{"compound": "ordered CGe2.5Si2.5", "space_group": "P3m1", "method": "MACE-MPA-0 (machine-learned potential)", "remark": "without LO-TO splitting", "maximum zone-center phonon frequency (no LO-TO splitting) [1/cm]": 644}